r²SCAN+D3(BJ)-ATM run on monoclinic CaSe2O5 (C2/c), neutral Cu in an interstitial position, periodic cell with 32 atoms finished: cell spin magnetic moment = 1 μB
GGA-PBEsol run on trigonal Fr3TeSe (P3), neutral Fr vacancy (site 2 of 2), periodic cell with 30 atoms (remark: doubtful) finished: cell spin magnetic moment = 0.242 μB, maximum atom-resolved spin moment = 0.045 μB
GGA-PBEsol run on hexagonal KS (P-62m), P-on-S substitution (site 1 of 2), 1 in every 18 substituted finished: cell spin magnetic moment = 0.999 μB, maximum atom-resolved spin moment = 0.259 μB
vdW-DF-cx run on monoclinic Bi2S3O12 (C2/c), Br-on-O substitution (site 1 of 6), 1 in every 24 substituted finished: cell spin magnetic moment = 1 μB, maximum atom-resolved spin moment = 0.416 μB
DFT-LDA run on orthorhombic RbAlS2 (Ama2), I-on-S substitution (5-fold site), 1 in every 16 substituted finished: cell spin magnetic moment = 1.002 μB, maximum atom-resolved spin moment = 0.111 μB
GGA-PBEsol run on orthorhombic BeZnS2 (Pna2_1), Cu-on-Zn substitution, 1 in every 8 substituted (remark: doubtful: the moment doesn't fit the electron count, so bands are partly filled on this k-mesh) finished: cell spin magnetic moment = 0.778 μB, maximum atom-resolved spin moment = 0.250 μB
DFT-LDA run on trigonal MgHgZnS3 (P3m1), Sb-on-Hg substitution (site 2 of 2), 1 in every 6 substituted (remark: doubtful: the moment doesn't fit the electron count, so bands are partly filled on this k-mesh) finished: cell spin magnetic moment = 0.569 μB, maximum atom-resolved spin moment = 0.062 μB
GGA-PBEsol run on ScVO4 (Cmcm), Sn substituting for V, 1 in 6 finished: cell spin magnetic moment = 1 μB, maximum atom-resolved spin moment = 0.300 μB
GGA-PBEsol run on trigonal TlCrOsO6 (P312), neutral Tl self-interstitial, periodic cell with 27 atoms (remark: doubtful: the moment doesn't fit the electron count, so bands are partly filled on this k-mesh) finished: cell spin magnetic moment = 9.852 μB, maximum atom-resolved spin moment = 1.878 μB
GGA-PBEsol run on ilmenite-type LiNbO3, Te-on-Nb substitution, 1 in every 8 substituted finished: cell spin magnetic moment = 1 μB, maximum atom-resolved spin moment = 0.136 μB
GGA-PBEsol run on monoclinic Cu2SiS3, Fe-on-Si substitution, 1 in every 6 substituted finished: cell spin magnetic moment = 4 μB, maximum atom-resolved spin moment = 2.929 μB
rVV10 run on stibnite (Sb2S3), Si-on-Sb substitution (3-fold site), 1 in every 16 substituted finished: cell spin magnetic moment = 1 μB, maximum atom-resolved spin moment = 0.231 μB
DFT-LDA run on NiBF5 (C2/c), Cl substituting for F (site 1 of 3), 1 in 20 (remark: not the ground state) finished: cell spin magnetic moment = 8 μB, maximum atom-resolved spin moment = 1.716 μB
DFT-LDA run on rhombohedral InAlAsSb (R3m), neutral In vacancy (next to 1 As and 3 Sb), periodic cell with 32 atoms (remark: doubtful) finished: cell spin magnetic moment = 0.209 μB, maximum atom-resolved spin moment = 0.053 μB
r²SCAN run on roquesite (CuInS2), Ti-on-Cu substitution, 10% Ti-doped (remark: doubtful: the moment doesn't fit the electron count, so bands are partly filled on this k-mesh) finished: cell spin magnetic moment = 2.037 μB, maximum atom-resolved spin moment = 1.414 μB
r²SCAN run on orthorhombic NiCN2 (Cmcm), neutral C-on-Ni antisite defect, periodic cell with 32 atoms finished: cell spin magnetic moment = 2.002 μB, maximum atom-resolved spin moment = 1.495 μB